Calculated properties

Formula	Space group	Functional	Remark	Magnetization M [μB per atom]
orthorhombic PbICl (lead chloride iodide)	Pnma	r2SCAN+rVV10	-	0.00
rhombohedral TlIn(BO3)2	R-3	HSE06	-	0.00
cubic AcAlO3	Pm-3m	HSE06	-	0.00
Li5BCH2	P-6m2	r2SCAN	-	0.00
ZrSb	P63/mmc	r2SCAN	-	0.00
cubic RhBe3	Pm-3n	r2SCAN	-	0.00
orthorhombic CsGaO2	Cmc21	r2SCAN	-	0.00
orthorhombic Y2AlSi3	Imm2	r2SCAN	-	0.00
monoclinic PbGeBr2Cl2	P21	rev-vdW-DF2	-	0.00
hexagonal LaNiIrH2	P-6m2	r2SCAN	-	0.00
Ba2PtTe	R-3m	r2SCAN+rVV10	-	0.00
orthorhombic Dy3Hg3Sn2	Cmcm	r2SCAN	4f moments left out	0.00
monoclinic TaOI3 (tantalum oxytriiodide)	C2/m	r2SCAN+rVV10	-	0.00
tetragonal Ba2Bi4GeS10	P42/mbc	r2SCAN+rVV10	-	0.00
Tb2GeTe	R-3m	r2SCAN	4f moments left out	0.00
orthorhombic As2S3 (arsenic trisulfide)	Pna21	r2SCAN+rVV10	-	0.00
monoclinic HfAsNBr2	P21/m	r2SCAN+D4	-	0.00
ThOs(CN)6	P312	r2SCAN+rVV10	-	0.00
rhombohedral NaLi5Sn2	R3m	r2SCAN	-	0.00
Ti2BN	Cmcm	r2SCAN	-	0.00
LuYCu2Sn2	P3m1	r2SCAN	-	0.00
orthorhombic PdSnS	Pmn21	r2SCAN+rVV10	-	0.00
trigonal CaHf2N3	P-3m1	r2SCAN+rVV10	-	0.00
cubic Ba2BrCl3	Pn-3m	r2SCAN+rVV10	-	0.00
TiSeS	P-3m1	r2SCAN+rVV10	-	0.00
SiP	Fm-3m	r2SCAN	-	0.00
BaZrN2	P4/nmm	r2SCAN+rVV10	-	0.00
tetragonal LaRuOsGe2	I-4m2	r2SCAN+rVV10	-	0.00
tetragonal K2TlGaTe4	I-42m	PBEsol	-	0.00
orthorhombic Na4Al3Si3O12(NO3)	Ccc2	r2SCAN	-	0.00
CsTeSe	Cm	r2SCAN+rVV10	-	0.00
cubic NaYRuH6	F-43m	LDA	-	0.00